We ran PBEsol on SrAuAs (P63/mmc) and found that its bulk modulus B is 64 GPa.
When Yb<sub>4</sub>SiSe<sub>3</sub> (I4/mmm, no. 139) is calculated with PET-OMat-S (machine-learned potential), the bulk modulus B is 79 GPa.